DFT results

crystal & symmetry & system & method & remark & result \\
\hline
hydroxylated monoclinic HfO2(-111), with 2.3 terminal OH and 2.3 bridging OH per nm² & - & band of the C-C stretch of CH3 bonded to C (mixed with the C-C stretch of CH2 bonded to C and Si; one mode per cell) at the reacting site after the step O-H* + Si(nPr)Cl3 → O-Si(nPr)Cl2* + HCl, 1.3 nm² cell & rev-vdW-DF2 & such values missed their lab check in r2SCAN+rVV10; the product may have lower forms & harmonic wavenumber 1022 cm-1 \\
bare Rh(111) & - & band of the up-and-down vibration of H bonded to three Rh (one mode per cell) at the reacting site after the step H2O → OH* + H* (H2O dissociates at a bond to H), 1.0 nm² cell & rev-vdW-DF2 & such values missed their lab check in r2SCAN+rVV10; the product may have lower forms & harmonic wavenumber 1116 cm-1 \\
amorphous SiO$_{2}$ surface model (OH coverage = 4.1 nm⁻²) & - & band of the bend of OH bonded to Si (mixed with the Si-O stretch of OH bonded to Si; motion of the slab's own bonds; the higher in wavenumber of 2 such; one mode per cell) at the reacting site after the step O-H* + HfCl4 → O-HfCl3* + HCl, simulation cell of 1.5 nm² & r²SCAN+rVV10 & such values missed their lab check in r2SCAN+rVV10; one small patch, and a learned potential made the glass; the product may have lower forms & harmonic wavenumber 986 cm-1 \\
bare W(110) & - & band of the twist of CH2 bonded to C and S (mixed with the rock of CH3 bonded to C; one mode per cell) at the reacting site after the step EtSH → SEt* + H* (EtSH dissociates at a bond to H), 1.1 nm² cell & DFT-PBEsol & such values missed their lab check in r2SCAN+rVV10; the product may have lower forms & harmonic wavenumber 959 cm-1 \\
Si$_{0.5}$Ge$_{0.5}$(100) with each dimer bearing OH at its Si end and H at its Ge end, on alternating sides from dimer to dimer along the row & - & band of the bend of OH bonded to Si (mixed with the Si-O stretch of OH bonded to Si; motion of the slab's own bonds; one mode per cell) at the reacting site before the step O-H* + SiMe3(NMe2) → O-SiMe3* + HNMe2, simulation cell of 1.2 nm² & rev-vdW-DF2 & one random arrangement of the alloy & harmonic wavenumber 858 cm-1 \\
adsorbate-free Mo(110) & - & band of the bend of CH bonded to two C and two Mo (mixed with the C-C stretch of CH bonded to two C and two Mo; the 3rd highest in wavenumber of 7 such; 2 modes per cell) at the reacting site after the step RuCp2 → Ru(C5H5)* + C5H5*, simulation cell of 1.1 nm² & rev-vdW-DF2 & such values missed their lab check in r2SCAN+rVV10; the product may have lower forms & harmonic wavenumber (intensity-weighted mean) 1202 cm-1 \\
β-Si$_{3}$N$_{4}$(10$\bar{1}$0) with surface densities of 4.5 nm⁻² for NH$_{2}$ and 4.5 nm⁻² for NH & - & band of the C-H stretch of CH3 bonded to N (the lower in wavenumber of 2 such; 3 modes per cell) at the reacting site after the step N-H* + Hf(NMe2)4 → N-Hf(NMe2)3* + HNMe2, simulation cell of 1.3 nm² & DFT-PBEsol & such values missed their lab check in r2SCAN+rVV10; the product may have lower forms & harmonic wavenumber (intensity-weighted mean) 2818 cm-1 \\
adsorbate-free Ru(0001) & - & band of the symmetric Ru-F stretch of F bonded to three Ru (2 modes per cell) at the reacting site after the step WF5* → WF4* + F* (earlier: WF6 dissociates at its bond to F), simulation cell of 1.0 nm² & r²SCAN+rVV10 & such values missed their lab check in r2SCAN+rVV10; the product may have lower forms & harmonic wavenumber (intensity-weighted mean) 383 cm-1 \\
wurtzite zinc(II) oxide & #186 & Al on the Zn site neighboring Li on the Zn site, charge 0, Cs symmetry, local vibrational mode: the 3rd highest of 10, mainly a stretch of O-Al & RPBE at r²SCAN's lattice & its lab check passed, but had no case like this & harmonic wavenumber 667 cm-1 \\
(2×1) reconstruction of clean Si(001) & - & band of the antisymmetric Ge-H stretch of GeH3 bonded to Si (one mode per cell) at the reacting site after the step GeH4(g) → GeH3* + H* (at the two atoms of one dimer (bare Si and bare Sn)), simulation cell of 2.4 nm² & rev-vdW-DF2 & the product may have lower forms & harmonic wavenumber 2070 cm-1 \\
amorphous InGaZnO$_{4}$ surface model (OH coverage = 6.9 nm⁻²) & - & band of the antisymmetric Sn-C stretch of CH3 bonded to Sn (2 modes per cell) at the reacting site before the step O-SnMe3* + H2O → O-SnMe2(OH)* + CH4 (earlier: SnMe4 binds at O-H and loses Me as CH4), simulation cell of 1.2 nm² & r²SCAN+rVV10 & such values missed their lab check in r2SCAN+rVV10; one small patch, and a learned potential made the glass & harmonic wavenumber (intensity-weighted mean) 539 cm-1; harmonic wavenumber with D in place of H 491 cm-1 \\
zinc blende gallium(III) phosphide & #216 & Si on the Ga site neighboring Zn on the Ga site, charge 0, Cs symmetry, local vibrational mode: the 3rd highest of 3 & DFT-r2SCAN & - & harmonic wavenumber 448 cm-1; harmonic wavenumber (64-site cell, one k-point) 450 cm-1; harmonic wavenumber (³⁰Si in place of ²⁸Si at the defect's Si) 440 cm-1 \\